DFT results

| crystal | symmetry | theory | ΔHf [eV atom⁻¹] |
|---|---|---|---|
| Cs3Li3P2 | R-3m | SCAN+rVV10 | -0.57 |